Calculated properties

gas-phase protolysis Ti(CH3)2Cp2 + HCOOH → Ti(HCOO)(CH3)Cp2 + CH4 by transition-state theory with Eckart tunneling on PBE0-D3(BJ)//ωB97X-D3(BJ) (remark: the same calculation in ωB97M-V missed its lab check on rates) => log10 rate constant (cm3 molecule-1 s-1, 100 °C, high-P limit) -18.6, log10 rate constant (cm3 molecule-1 s-1, 200 °C, high-P limit) -17.9, log10 rate constant (cm3 molecule-1 s-1, 300 °C, high-P limit) -17.4, log10 rate constant (cm3 molecule-1 s-1, 400 °C, high-P limit) -17.1
gas-phase abstraction Mo((CH3)3CN)2Cl2 + SiH3 → Mo((CH3)3CN)2Cl + SiH3Cl by transition-state theory with Eckart tunneling on ωB97M-V//ωB97X-D3(BJ) (remark: not checked against measurements; overstated, as the saddle lies below the reactants) => log10 rate constant (cm3 molecule-1 s-1, 100 °C, high-P limit) -9.4, log10 rate constant (cm3 molecule-1 s-1, 200 °C, high-P limit) -9.6, log10 rate constant (cm3 molecule-1 s-1, 300 °C, high-P limit) -10.2, log10 rate constant (cm3 molecule-1 s-1, 400 °C, high-P limit) -10.6
homogeneous gas-phase protolytic reaction between SiH₂Cl₂ and PH₃ producing PH₂SiH₂Cl and HCl by transition-state theory with Eckart tunneling on CCSD(T)//ωB97X-D3(BJ) (remark: the same calculation in ωB97M-V missed its lab check on rates) => log10 rate constant (cm3 molecule-1 s-1, 100 °C, high-P limit) -35.4, log10 rate constant (cm3 molecule-1 s-1, 200 °C, high-P limit) -30.6, log10 rate constant (cm3 molecule-1 s-1, 300 °C, high-P limit) -27.5, log10 rate constant (cm3 molecule-1 s-1, 400 °C, high-P limit) -25.2
the gas-phase ligand exchange RhCl3 + SiH(CH3)3 → RhHCl2 + SiCl(CH3)3 by transition-state theory with Eckart tunneling on PBE0-D3(BJ)//ωB97X-D3(BJ) (remark: not checked against measurements; in ωB97M-V at 300 °C it's limited by collisions, so only an upper bound; a ground state's spin is unsure; needs a change of spin, so may be far slower; overstated, as the saddle lies below the reactants) => log10 of the high-pressure rate constant k_∞ (cm³ molecule⁻¹ s⁻¹) on the singlet potential energy surface at T = 100 °C -9.5, log10 of the high-pressure rate constant k_∞ (cm³ molecule⁻¹ s⁻¹) on the singlet potential energy surface at T = 200 °C -9.5, log10 of the high-pressure rate constant k_∞ (cm³ molecule⁻¹ s⁻¹) on the singlet potential energy surface at T = 300 °C -9.4, log10 of the high-pressure rate constant k_∞ (cm³ molecule⁻¹ s⁻¹) on the singlet potential energy surface at T = 400 °C -9.4
homogeneous gas-phase protolytic reaction between IrCl(CO)₃ and HI producing IrI(CO)₃ and HCl by transition-state theory with Eckart tunneling on PBE0-D3(BJ)//ωB97X-D3(BJ) (remark: the same calculation in ωB97M-V missed its lab check on rates) => log10 rate constant (cm3 molecule-1 s-1, 100 °C, high-P limit) -14.6, log10 rate constant (cm3 molecule-1 s-1, 200 °C, high-P limit) -14.3, log10 rate constant (cm3 molecule-1 s-1, 300 °C, high-P limit) -14.2, log10 rate constant (cm3 molecule-1 s-1, 400 °C, high-P limit) -14.0
the gas-phase addition MoO2Cl2 + HBr → MoO(OH)BrCl2 by transition-state theory with Eckart tunneling on ωB97M-V//ωB97X-D3(BJ) (remark: not checked against measurements; may be far slower at low pressure) => log10 rate constant (cm3 molecule-1 s-1, 100 °C, high-P limit) -22.3, log10 rate constant (cm3 molecule-1 s-1, 200 °C, high-P limit) -20.4, log10 rate constant (cm3 molecule-1 s-1, 300 °C, high-P limit) -19.2, log10 rate constant (cm3 molecule-1 s-1, 400 °C, high-P limit) -18.3
protolysis reaction GaF₃(g) + CH₃C(O)OH(g) → Ga(CH₃C(O)O)F₂(g) + HF(g) by transition-state theory with Eckart tunneling on CCSD(T)//ωB97X-D3(BJ) (remark: the same calculation in ωB97M-V missed its lab check on rates; in ωB97M-V at 300 °C it's limited by collisions, so only an upper bound; overstated, as the saddle lies below the reactants; its basis overbinds saddles with such heavy atoms, so the barrier is probably too low) => log10 rate constant (cm3 molecule-1 s-1, 100 °C, high-P limit) -9.5, log10 rate constant (cm3 molecule-1 s-1, 200 °C, high-P limit) -9.4, log10 rate constant (cm3 molecule-1 s-1, 300 °C, high-P limit) -9.4, log10 rate constant (cm3 molecule-1 s-1, 400 °C, high-P limit) -9.4
gas-phase protolysis Hf(N(CH3)2)3Cp + CH3OH → Hf(N(CH3)2)2(CH3O)Cp + HN(CH3)2 by transition-state theory with Eckart tunneling on PW6B95-D3(BJ)//ωB97X-D3(BJ) (remark: the same calculation in ωB97M-V missed its lab check on rates; a lower saddle may exist; overstated, as the saddle lies below the reactants) => log10 rate constant (cm3 molecule-1 s-1, 100 °C, high-P limit) -13.7, log10 rate constant (cm3 molecule-1 s-1, 200 °C, high-P limit) -14.1, log10 rate constant (cm3 molecule-1 s-1, 300 °C, high-P limit) -14.3, log10 rate constant (cm3 molecule-1 s-1, 400 °C, high-P limit) -14.4